Simulation summary

| Crystal | Space group | System | experiment | Theory | Remark | Result |
|---|---|---|---|---|---|---|
| amorphous In2O3 (a-In2O3) | - | O atom (neighbours In at 2.07 Å (which has 5 O), In at 2.12 Å (5 O), In at 2.17 Å (6 O), In at 2.29 Å (5 O); 2.72 Å from the defect) at interstitial H (charge -1; as H on metal; nearest metals In at 1.7 Å, In at 3.1 Å, In at 3.1 Å, In at 3.2 Å and In at 3.5 Å) | - | DFT-r2SCAN | not checked against measurements; a learned potential made the glass; usually not the lowest form at this charge; includes a lasting rearrangement of the glass; without the cell's charged background, about 0.2 eV higher per unit of positive charge; with the core hole its sign may differ | initial-state O 1s binding-energy shift (relative to its element's mean in the defect-free film) -0.34 eV; initial-state O 1s binding-energy shift (relative to the same atom without the defect) -0.42 eV |
| wurtzite AlN with Mg on 25% of the cation sites and Hf on 25% of the cation sites, with the dopants filling adjacent basal planes in turn | - | stress-free, Al24Mg12Hf12N48 cell, single domain | - | DFT-HSE06 | not checked against measurements | piezoelectric constant e33 1.51 C/m²; piezoelectric constant e31 -0.50 C/m²; piezoelectric constant e15 -0.40 C/m²; piezoelectric constant e31,f of a clamped film -1.25 C/m² |
| amorphous ternary oxide containing indium and gallium in a mole ratio of 1 to 1 | - | O atom (bonded to 1 In and 3 Ga; 2.93 Å from the defect) at an O vacancy with one H 3.3 Å away (charge -1; as H on metal; the missing O was bonded to 1 In and 2 Ga; the metals nearest to the vacant site are In at 1.5 Å, Ga at 1.7 Å, Ga at 2.7 Å, Ga at 3.5 Å and In at 3.7 Å) | - | LAK on r²SCAN geometries | such values missed their lab check; a learned potential made the glass; metals trap two of the electrons, and in HSE06 such forms are almost never as stable as charge +1 | quadrupole coupling C_Q of ¹⁷O 2.21 MHz |
| bare Al(111) | - | band of the antisymmetric deformation of CH3 bonded to N (4 modes per cell) at the reacting site after the step SiMe3(NMe2) → SiMe3* + NMe2*, 1.1 nm² cell | - | DFT-PBEsol | such values missed their lab check in r2SCAN+rVV10; the product may have lower forms | harmonic wavenumber (intensity-weighted mean) 1413 cm-1 |
| pristine Pt(111) | - | ordered monolayer of the carboxylic acid C12H24O2 (R-COOH → RCOO* + ½ H2, R = undecyl) | - | rev-vdW-DF2 | not checked against measurements; a small difference, which magnifies errors | reaction energy per added molecule (on going from 3.75 to 4.28 per nm², negative if favourable) -0.9 eV; reaction energy per added molecule (on going from 4.28 to 5.00 per nm², negative if favourable) -1.1 eV |
| Sr-doped m-Hf0.5Zr0.5O2 (P21/c), 3.12 cat% Sr, with 1.56% compensating O vacancies | - | in-plane cell vectors of the polar phase's (111) plane scaled by +2% biaxial strain, own orientation of lowest energy, one special quasi-random Zr16Hf15SrO63 cell | - | DFT-r2SCAN | not checked against measurements | energy relative to the polar Pca21 film -8.8 meV per formula unit |
| protonolysis reaction GeCl3F(g) + HF(g) → GeCl2F2(g) + HCl(g) | - | - | - | transition-state theory with Eckart tunneling on CCSD(T)//ωB97X-D3(BJ) | the same calculation in ωB97M-V missed its lab check on rates; its basis overbinds saddles with such heavy atoms, so the barrier is probably too low | log10 of the rate constant in cm³ molecule⁻¹ s⁻¹ (100 °C, high-pressure limit) -29.2; log10 of the rate constant in cm³ molecule⁻¹ s⁻¹ (200 °C, high-pressure limit) -25.8; log10 of the rate constant in cm³ molecule⁻¹ s⁻¹ (300 °C, high-pressure limit) -23.6; log10 of the rate constant in cm³ molecule⁻¹ s⁻¹ (400 °C, high-pressure limit) -22.0 |
| near-interface C_O plus H in an a-HfO2/a-In3GaZn2O8 stack | - | z = 6.4 Å into amorphous In3GaZn2O8, with z = 0 at interface 2 | - | TASK | one site in one model; one charge is only metastable; the glass itself may hold the carrier; the passivant doesn't stay bonded at the defect; includes a wider rearrangement of the stack; the same calculation in HSE06 missed its lab check | transition level above valence band of amorphous In3GaZn2O8 (+7/+6) 2.97 eV |
| loss of one O atom from adsorbed CHC(CF3)(O)O to the Ir(100) surface, leaving CHC(CF3)O* and O* | - | - | - | harmonic transition-state theory on rev-vdW-DF2 | this method missed its lab check on barriers; the barrier may be too low, as DFT didn't follow the whole path | log10 of the forward rate constant in s⁻¹ (200 °C) 11.7; log10 of the forward rate constant in s⁻¹ (300 °C) 12.0; log10 of the forward rate constant in s⁻¹ (400 °C) 12.2; log10 of the backward rate constant in s⁻¹ (300 °C, per site at unit coverages) 5.8 |
| Si-H bond breaking by aqueous HF2⁻ etchant on silicon (Si(SiH3)3-H cluster model) | - | 1 further explicit water, etchant at 1 mol/L, associative path | - | r²SCAN-D4/SMD//B3LYP-D4 | this method missed its lab check; with so few waters the separated reactants lie too high, so the etchant seems too reactive | Gibbs energy of the reactant complex relative to the separated reactants (25 °C) 31.6 kJ/mol; Gibbs energy of the first transition state relative to the separated reactants (Si-F forms, 25 °C) 68.9 kJ/mol; Gibbs energy of the intermediate relative to the separated reactants (adduct, 25 °C) 64.2 kJ/mol; Gibbs energy of the product complex relative to the separated reactants (25 °C) -29.6 kJ/mol |
| gas-phase GeH3[N(Si(CH3)3)2] → GeH3 + N(Si(CH3)3)2 | - | hmds: bis(trimethylsilyl)amido | - | ωB97M-V//ωB97X-D3(BJ) | not checked against measurements | bond dissociation energy at 0 K 3.78 eV |
| wurtzite gallium mononitride | - | complex formed by a Mg-for-Ga substitution and a P-for-N substitution, charge 0, spin 1/2, about C3v symmetry, nucleus: Ga with 4 N at 1.91 to 1.96 Å, 3.74 Å from the atom with the most spin, mean of 6 alike | - | DFT-HSE06 | - | quadrupole coupling eQVzz/h of ⁶⁹Ga -11.1 MHz; field-gradient asymmetry η 0.63; net spin on the atom (in its Voronoi cell) -0.001 electrons; net p spin on the atom (in its PAW sphere) -0.001 electrons |
| amorphous ternary oxide containing indium and gallium in a mole ratio of 1 to 5 | - | O atom (bonded to 3 Ga; 3.00 Å from the defect) at an O vacancy holding two H (charge +2; as one H on metal and a hydroxyl; the missing O was bonded to 3 Ga; nearest metals Ga at 1.9 Å, Ga at 2.2 Å, Ga at 2.3 Å, In at 3.5 Å and Ga at 3.7 Å) | - | DFT-r2SCAN | not checked against measurements; a learned potential made the glass; without the cell's charged background, about 0.2 eV higher per unit of positive charge; with the core hole its sign may differ | initial-state O 1s binding-energy shift (relative to its element's mean in the defect-free film) 0.18 eV; initial-state O 1s binding-energy shift (relative to the same atom without the defect) 0.03 eV |
| a free-standing (110) film of 6 cation layers cut from rutile (P42/mnm) TiO2 | - | 2×1 cell, bare, doped with 1 Zn for Ti and 1 O vacancy per 38 Å² cell, dopants in the outermost cation layer | - | r²SCAN+rVV10 | not checked against measurements; the k-mesh can miss a band edge | ionisation energy (face near the dopants) 6.87 eV; ionisation energy (far face) 7.24 eV; electron affinity (face near the dopants) 4.94 eV; electron affinity (far face) 5.31 eV; computed band gap (counting any surface states) 1.93 eV |
| 3C-SiC | F-43m | Au on Si's site, 3C polytype, charge +2, spin 1/2, about C3v symmetry, nucleus: Si with 4 C at 1.87 to 1.88 Å, 5.03 Å from the atom with the most spin, mean of 3 alike | - | PBEsol on HSE06 geometries | - | net spin on the atom (in its Voronoi cell) 0.014 electrons |
| surface-hydroxylated m-ZrO2(-111) (4.5 OH_br/nm²) | - | C atom (bonded to 3 H and S) of intact adsorbed MeSO3H, adsorbate coverage of 0.75 per nm² | - | PBEsol ΔSCF on r²SCAN+rVV10 geometries | its lab check passed, but had no case like this; at best metastable, as a reacted form is lower; a bond of the surface opens | core-level C 1s binding energy (from the vacuum level of the adsorbate-free surface, calibrated to one measured line) 290.42 eV |
| Al2La | Fd-3m | anti-site disordering, long-range order parameter S = 0.01, with 1 fully ordered and 0 fully disordered, static lattice, directionally averaged | - | PBEsol + Kubo-Greenwood | not checked against measurements; the lattice partly rebuilt itself on relaxing; a cell changed shape, which a film might not allow; not fully relaxed | residual resistivity 151 μΩ cm |
| clean (111) surface of Cu2O | - | surface Cu atom (bonded to O, and to N of the adsorbate; 0.3 Å below the adsorbate-free surface's top heavy atom) beside intact adsorbed SiMe3(NMe2), adsorbate coverage of 0.81 per nm² | - | r²SCAN on r²SCAN+rVV10 geometries | another termination may be more stable; the surface is metastable, as it has a lower form | Bader charge of Cu (ground state) 0.53 e; Bader charge of Cu (with the core hole, counting its charge) 1.10 e |
| BaF2(111) slab | - | reaction Ba* + 2 F* + H2(g) → Ba vacancy + BaHF(g) + HF(g) at a top Ba atom (originally bonded to 7 F), cell area 1.48 nm² | - | r²SCAN+rVV10 | this method missed its lab check on which materials etch | overall reaction energy per atom removed 8.38 eV |
| W | Im-3m | (211) surface, unreconstructed | W (Im-3m): mean surface energy 2.9 J/m² (crystal-vapour) | DFT-PBEsol | not checked against measurements | surface energy 3.81 J/m² |
| a-In–Ga–Zn–O with cation ratio In:Ga:Zn = 1:2:1 | - | O atom (bonded to 1 In and 2 Ga; 2.88 Å from the defect) at an O vacancy holding two H (charge 0; as two H on metals; the missing O was bonded to 2 Ga and 1 Zn; nearest metals Ga at 1.7 Å, Zn at 2.6 Å, Ga at 2.6 Å, Ga at 3.1 Å and Ga at 3.1 Å) | - | DFT-r2SCAN | not checked against measurements; a learned potential made the glass; includes a lasting rearrangement of the glass; with the core hole its sign may differ | initial-state O 1s binding-energy shift (relative to its element's mean in the defect-free film) 0.25 eV; initial-state O 1s binding-energy shift (relative to the same atom without the defect) 0.47 eV |
| NH-decorated O vacancy near the interface of amorphous HfO2 on a WSe2 monolayer | - | z = 2.0 Å into amorphous HfO2, with z = 0 at interface 1 | - | TASK | one site in one model; one charge is only metastable; the passivant doesn't stay bonded at the defect; the same calculation in HSE06 missed its lab check | transition level above valence band of monolayer WSe2 (0/-1) 4.17 eV; transition level above valence band of monolayer WSe2 (0/-2) 1.98 eV; transition level above valence band of monolayer WSe2 (-1/-2) -0.21 eV |
| O-vacancy defect near the Al-doped HfO2/SiO2/Si(001) interfaces | - | 0.2 Å into the amorphous HfO2 from interface 3, the second interface of SiO2 with HfO2, total charge 0, reaction: the O vacancy + H2 → 2 H on its cations | - | RPBE | one path at one site in one model; may include a change elsewhere in the stack; not checked against measurements | forward barrier 0.39 eV; reverse barrier 0.25 eV; reaction energy (final less initial state) 0.14 eV |
| Ru at the coincidence interface of Rh(111) with N-terminated WC-type TaN(0001) | - | one solute atom per 1.00 nm², matched at 16:13 surface cells, rotated by 13.9°, TaN strained by 1.5% and 1.5% | - | RPBE | the same calculation in r2SCAN missed its lab check; an idealized interface, with no sites tried inside the TaN; the fracture surfaces are metastable | Rice-Wang change in the work of separation per solute atom (negative if embrittling) (solute on the Rh fracture surface) -0.01 eV |
| N on O's site near the interface of amorphous Al2O3 on amorphous InGaZnO4 | - | 1.4 Å into the amorphous Al2O3 from interface 2, at a site bonded to 3 Al | - | DFT-HSE06 | one site in one model; this method missed its lab check | vertical level above valence band of amorphous InGaZnO4 (charge 0 to -1) 3.33 eV; relaxation energy after the vertical transition (charge 0 to -1) 1.16 eV; vertical level above valence band of amorphous InGaZnO4 (charge -1 to 0) 0.38 eV; relaxation energy after the vertical transition (charge -1 to 0) 1.79 eV; mass-weighted displacement ΔQ between the charge states (0/-1) 4.6 amu^½ Å |
| amorphous ternary oxide containing gallium and zinc in a mole ratio of 2 to 1 | - | O atom (bonded to 2 Ga and 1 Zn; 3.46 Å from the defect) at interstitial H (charge -1; as a hydroxyl; nearest metals Ga at 2.2 Å, Ga at 2.2 Å, Zn at 2.4 Å, Ga at 2.9 Å and Ga at 3.1 Å) | - | LAK on r²SCAN geometries | such values missed their lab check; a learned potential made the glass; metals trap two of the electrons | quadrupole coupling C_Q of ¹⁷O 4.58 MHz |
| Si-H cleavage, SiH2(GeH3)-H cluster for SiGe, acid hydrolysis with H3O⁺, aqueous | - | adduct-free direct pathway, 1 M etchant, 3 added explicit waters | - | ωB97M-V/C-PCM//B3LYP-D4 | this method missed its lab check; probably too high, as the hydronium must stay beside the bond | Gibbs energy of the reactant complex relative to the separated reactants (25 °C) 47.6 kJ/mol; Gibbs energy of the transition state relative to the separated reactants (Si-O forms, Si-H breaks and 3 H transfers, 25 °C) 131.3 kJ/mol; Gibbs energy of the product complex relative to the separated reactants (25 °C) -4.9 kJ/mol |
| the reaction HCHO* → CH2* + O* on Rh(111) precovered with 1.9 (Cp) per nm² | - | 1.57 nm² cell | - | r²SCAN+rVV10//rev-vdW-DF2 | the same calculation in rev-vdW-DF2 missed its lab check on clean surfaces' barriers; the slab's lower magnetic state isn't used | activation barrier from the adsorbed reactant 1.14 eV; reverse activation barrier from the separately adsorbed products 1.49 eV |
| zb-Zn0.67Mg0.33O:In with In on 4.17% of cation sites and compensating cation vacancies on 2.08% | - | fully relaxed Zn29Mg16In2O48 supercell, one special quasi-random structure | - | r²SCAN+rVV10 | - | volume per cation site 23.75 Å³ |
| α-cristobalite SiO2(101) surface with 4.9 single silanol groups/nm² | - | reaction O-Zr(C5H5)(NMe2)2* + H2O2 → O-Zr(C5H5)(NMe2)(OOH)* + HNMe2 (co-reactant's ligand exchange; following O-H* + ZrCp(NMe2)3 → O-Zr(C5H5)(NMe2)2* + HNMe2; the grafted Zr is bonded to one O of the surface), simulation cell of area 1.63 nm² | - | RPBE//r²SCAN+rVV10 | r2SCAN+rVV10 missed its lab check on barriers; a barrierless path may exist; a lower path may exist | activation barrier (from the adsorbed state) 0.00 eV; transition-state energy (relative to the separated reactants) 0.55 eV; reverse barrier (from the adsorbed products) 1.04 eV; overall barrier (largest rise from any state to a later one, desorption included) 0.55 eV |
| the reactant complex of the gas-phase protolysis Ru(OH)2F3 + H2O → Ru(OH)3F2 + HF | - | doublet | - | r²SCAN-D4//ωB97X-D3(BJ) | not checked against measurements | enthalpy at 298 K relative to the separated reactants -55.2 kJ/mol |
| antipolar orthorhombic (Pbca) HfO2 with Gd on 6.25% of the cation sites and compensating vacancies on 1.56% of the O sites | - | clamped to the polar phase's (001) plane at +1% biaxial strain, in its own lowest orientation, one quasi-random Hf30Gd2O63 cell | - | DFT (LDA) | not checked against measurements | energy relative to the polar Pca21 film -15.1 meV per formula unit |